Simulation summary

hexagonal Cu2Ag intermetallic in P63/mmc / PET-OMAD-S (machine-learned potential) / elastic constant C11 150.1 GPa / elastic constant C12 199.5 GPa / elastic constant C13 57.73 GPa / elastic constant C33 287.4 GPa / elastic constant C44 5.46 GPa
Ag2PtF6 in P-3m1 / SCAN (remark: doubtful: the cell is unstable against strain in DFT) / elastic constant C11 94.02 GPa / elastic constant C12 64.31 GPa / elastic constant C13 51.99 GPa / elastic constant C33 61.87 GPa / elastic constant C44 1.27 GPa
tetragonal Co4AuGa5 intermetallic in P4/mmm / SevenNet-l3i5 (machine-learned potential) / elastic constant C11 190.5 GPa / elastic constant C12 129.8 GPa / elastic constant C13 134.6 GPa / elastic constant C33 183.7 GPa / elastic constant C44 -124.6 GPa
rhombohedral lithium gold sulfide Li3AuS2 in R32 / GGA-PBEsol / elastic constant C11 42.61 GPa / elastic constant C12 31.20 GPa / elastic constant C13 20.60 GPa / elastic constant C33 33.61 GPa / elastic constant C44 -3.08 GPa
rhombohedral NpB2Si in R-3m / PET-OMat-S (machine-learned potential) / elastic constant C11 209.9 GPa / elastic constant C12 103.5 GPa / elastic constant C13 39.25 GPa / elastic constant C33 141.2 GPa / elastic constant C44 -1.76 GPa
bct Sn in I4/mmm / GFN1-xTB (tight binding) / elastic constant C11 125.7 GPa / elastic constant C12 173.1 GPa / elastic constant C13 158.7 GPa / elastic constant C33 270.8 GPa / elastic constant C44 123.4 GPa
trigonal tin zinc antimonide Sn2ZnSb2 in P3m1 / PET-MAD-S 1.6 (machine-learned potential) / elastic constant C11 42.07 GPa / elastic constant C12 15.93 GPa / elastic constant C13 17.80 GPa / elastic constant C33 38.62 GPa / elastic constant C44 -18.58 GPa
rhombohedral hafnium silver fluoride HfAgF6 in R-3 / SevenNet-0 (machine-learned potential) / elastic constant C11 8.95 GPa / elastic constant C12 4.38 GPa / elastic constant C13 7.94 GPa / elastic constant C33 28.94 GPa / elastic constant C44 -0.12 GPa
Cr3Ir in Pm-3m / SevenNet-0 (machine-learned potential) / elastic constant C11 170.4 GPa / elastic constant C12 192.0 GPa / elastic constant C44 53.78 GPa
hexagonal Cu3Bi intermetallic in P63/mmc / PET-OMAD-S (machine-learned potential) / elastic constant C11 88.84 GPa / elastic constant C12 95.72 GPa / elastic constant C13 82.49 GPa / elastic constant C33 155.2 GPa / elastic constant C44 30.82 GPa
trigonal indium yttrium aluminum nitride InYAl2N4 in P3m1 / MACE-MPA-0 (machine-learned potential) / elastic constant C11 212.7 GPa / elastic constant C12 89.24 GPa / elastic constant C13 99.98 GPa / elastic constant C33 216.3 GPa / elastic constant C44 -9.44 GPa
trigonal calcium zinc arsenide CaZn5As4 in P-3m1 / PET-MAD-S 1.6 (machine-learned potential) / elastic constant C11 70.12 GPa / elastic constant C12 95.73 GPa / elastic constant C13 33.48 GPa / elastic constant C33 114.0 GPa / elastic constant C44 -41.37 GPa
rhombohedral CdZn5Ga4 intermetallic in R-3m / SevenNet-l3i5 (machine-learned potential) / elastic constant C11 45.92 GPa / elastic constant C12 53.15 GPa / elastic constant C13 52.45 GPa / elastic constant C33 76.59 GPa / elastic constant C44 3.83 GPa
TiZr2Rh4Zn in R-3m / PET-MAD-S 1.6 (machine-learned potential) / elastic constant C11 238.4 GPa / elastic constant C12 149.5 GPa / elastic constant C13 115.7 GPa / elastic constant C33 254.3 GPa / elastic constant C44 -118.5 GPa
cubic yttrium arsenide Y3As4 in I-43d / PET-OMat-S (machine-learned potential) / elastic constant C11 55.97 GPa / elastic constant C12 92.80 GPa / elastic constant C44 -173.2 GPa
tetragonal strontium scandium sulfide SrSc2S4 in I422 / HSE (remark: doubtful: the cell is unstable against strain in DFT) / elastic constant C11 48.56 GPa / elastic constant C12 13.03 GPa / elastic constant C13 12.22 GPa / elastic constant C33 126.0 GPa / elastic constant C44 -1.16 GPa
tetragonal Ti5Pt4Al intermetallic in P4/mmm / HSE (remark: doubtful: the cell is unstable against strain in DFT) / elastic constant C11 196.3 GPa / elastic constant C12 225.2 GPa / elastic constant C13 118.9 GPa / elastic constant C33 342.7 GPa / elastic constant C44 72.61 GPa
trigonal GaAlNSb in P3m1 / GGA-PBEsol (remark: doubtful: the cell is unstable against strain in DFT) / elastic constant C11 161.1 GPa / elastic constant C12 84.17 GPa / elastic constant C13 15.86 GPa / elastic constant C33 79.18 GPa / elastic constant C44 -42.35 GPa
tetragonal zirconium molybdenum germanide Zr2MoGe2 in P4/mbm / r²SCAN (remark: doubtful) / elastic constant C11 203.7 GPa / elastic constant C12 205.1 GPa
tetragonal VRe8 intermetallic in I4/mmm / r²SCAN (remark: doubtful: the cell is unstable against strain in DFT) / elastic constant C11 360.9 GPa / elastic constant C12 419.0 GPa / elastic constant C13 310.7 GPa / elastic constant C33 474.9 GPa / elastic constant C44 183.3 GPa
Ca3Al3Sn2VO14 in P321 / MACE-MPA-0 (machine-learned potential) / elastic constant C11 46.87 GPa / elastic constant C12 149.4 GPa / elastic constant C13 65.25 GPa / elastic constant C33 193.5 GPa / elastic constant C44 17.78 GPa
rhombohedral rhodium platinum silicide Rh4PtSi2 in R-3m, using the Rh4NiSi2 cell parameters / MACE-MPA-0 (machine-learned potential) / elastic constant C11 378.3 GPa / elastic constant C12 390.8 GPa / elastic constant C13 259.7 GPa / elastic constant C33 315.2 GPa / elastic constant C44 89.77 GPa
trigonal Pb2In2S3Po2 in P-3m1 / rVV10 (remark: doubtful: the cell is unstable against strain in DFT) / elastic constant C11 19.17 GPa / elastic constant C12 56.01 GPa / elastic constant C13 24.38 GPa / elastic constant C33 51.08 GPa / elastic constant C44 -10.37 GPa
LiLaNiSi in F-43m / GGA-PBEsol (remark: doubtful: the cell is unstable against strain in DFT) / elastic constant C11 170.7 GPa / elastic constant C12 51.08 GPa / elastic constant C44 -18.57 GPa